Q: What does PET-MAD-S 1.6 (machine-learned potential) give for MgHgTe₂ in Pmn2₁, orthorhombic (at 4 GPa) (remark: without LO-TO splitting)?
A: The highest zone-center phonon frequency is 299 cm⁻¹.

Task: estimate the DFT (r2SCAN) result for Ga₂AlN₃ in P3m1, trigonal (+3% uniaxial strain along [0001], other dimensions held).
Answer: mean distance to the nearest neighbour 1.938 Å, shortest distance from N to its first shell of neighbours 1.921 Å and longest distance from N to its first shell of neighbours 2.005 Å

Task: estimate the DFT (PBEsol) result for Hf₂Mn₃Ir in R3̄m, rhombohedral (-2% biaxial strain in the (11-20) plane) (remark: not the ground state; doubtful).
Answer: density of states within about 0.2 eV of the Fermi level 1.013 states/eV per atom, spin polarisation near the Fermi level -5.49 %, largest spin moment on one atom 1.463 μB, energy relative to the unstrained cell -2.210 meV/atom and mean in-plane stress, positive in tension -7.415 GPa

Q: What does DFT (PBEsol) give for TaNb₂CN₂ in Cm, monoclinic?
A: The resistivity at 300 K is 21.3 μΩ cm.

Q: What does HISS+SOC give for Cu₃AuZn₄ in P4/mmm, tetragonal?
A: The density of states within about 0.2 eV of the Fermi level is 0.203 states/eV per atom.

Q: What does MACE-MPA-0 (machine-learned potential) give for Ba₂Cd₂Au₄ZnAg in C222, orthorhombic?
A: The volume is 25.5 Å³ per atom.

Q: What does MACE-MPA-0 (machine-learned potential) give for TaMoZnPt in Pmmm?
A: The volume is 15.5 Å³ per atom.

Q: What does hybrid DFT (HSE06) give for Cs2RbAsF6 in Fm-3m (-0.8% uniaxial strain along [110])?
A: The lowest optical phonon at the zone centre (negative if imaginary) is -78.38 cm⁻¹.